Calculations on V migration by the vacancy mechanism in PtAl2 (Fm-3m) (on Al's site, paired with a vacancy of Al) with r²SCAN yield a net Bader charge of the V atom in the transition state of 1.13 e, a magnetic moment of V at the transition state of 2.07 μ_B, a relaxation volume ΔV<sub>rel</sub> at the transition state of -2.3 Å³, a shortest V-Pt interatomic distance at the saddle point of 2.55 Å and a shortest V-Al interatomic distance at the saddle point of 2.90 Å.